Computed values

PBEsol gives FePt2 [I4/mmm] a self-consistent anisotropy field in PBEsol of 27.8 T, a self-consistent magnetic hardness κ in PBEsol of 3.73, a self-consistent bound on the energy product in PBEsol of 198 kJ/m³ and a magnetisation μ0M in PBEsol of 1.00 T.